Calculations on the Ca–Mg complex (Ca(Al)–Mg(Al)) in w-AlN (charge q = 0, electron spin 1, symmetry ≈ Cs) with r2SCAN on HSE06 geometries (remark: the ground state is unsure) yield a total spin-up minus spin-down population of the Al atoms of -0.01 electrons, a total spin-up minus spin-down population of the Ca atoms of 0.09 electrons, a total spin-up minus spin-down population of the Mg atoms of 0.00 electrons and a total spin-up minus spin-down population of the N atoms of 1.92 electrons.
Calculations on the Al–N complex (Al(Hf)–N(O)) in ferroelectric orthorhombic HfO₂ (S = 1/2 center of charge +1 and roughly C1 symmetry, on the O site coordinated by 3 Hf at 2.10 Å on average) with r2SCAN on HSE06 geometries (remark: the electron may be partly the host's own) yield a total spin-up minus spin-down population of the Al atoms of -0.01 electrons, a total spin-up minus spin-down population of the Hf atoms of 0.01 electrons, a total spin-up minus spin-down population of the N atoms of 0.80 electrons and a total spin-up minus spin-down population of the O atoms of 0.20 electrons.
Calculations on the Al–vacancy complex (Al(Y)–V(O)) in bixbyite Y₂O₃ (S = 1/2 center of charge +1 and roughly C1 symmetry, on the Y site coordinated by 6 O at 2.28 Å on average) with PBEsol on HSE06 geometries yield a total spin-up minus spin-down population of the Al atoms of 0.03 electrons, a total spin-up minus spin-down population of the O atoms of 0.31 electrons and a total spin-up minus spin-down population of the Y atoms of 0.66 electrons.
With DFT-HSE06, we obtain for Hf on Al's site next to a vacancy of Al in theta-Al2O3 (C2/m) (charge -1, spin 1/2, on the Al site with 4 O at a mean 1.77 Å and the Al site with 6 O at a mean 1.93 Å, about Cs symmetry) a total spin-up minus spin-down population of the Al atoms of -0.01 electrons, a total spin-up minus spin-down population of the Hf atoms of 0.00 electrons and a total spin-up minus spin-down population of the O atoms of 1.01 electrons.